Simulation summary

At the HSE level, YSbO3 in Pnma shows a theoretical E_g of 3.46 eV.

At the r2SCAN+U+rVV10 level, CsNiBr3 in P63/mmc shows a maximum on-site magnetic moment of 1.63 μ_B, a μ_0M_s of 0.00 T and an energy by which FM order is favored over the best competing order of -6 meV per magnetic atom.

According to r2SCAN+U, spinel Ni2CoO4 in Fd-3m has a theoretical density of 5.81 g/cc, an E_hull (compound itself excluded from the hull) of 13 meV atom⁻¹ and a N(E_F) of 0.31 per eV per atom.

According to r²SCAN, O3-type potassium chromite has a theoretical density of 4.28 g/cc, an E_hull (compound itself excluded from the hull) of -52 meV atom⁻¹ and a cohesive energy of the solid of 4.65 eV atom⁻¹.